First-principles data

r²SCAN+U run on Ta₇Cu₃O₁₉ (P2₁/m, monoclinic), temperature: 300 finished: Γ_4ph/Γ_total of heat-carrying phonons at 300 K (r2SCAN+U, BTE) = 17.5 %, MFP above which phonons contribute half of κ_L at 300 K from the Boltzmann transport equation with r²SCAN+U = 2.9 nm
r²SCAN+rVV10 run on PdCs₂C₂ (P3̄m1, trigonal), temperature: 300 finished: c-axis lattice thermal conductivity at 300 K from the Boltzmann transport equation with r2SCAN = 12.58 W m-1 K-1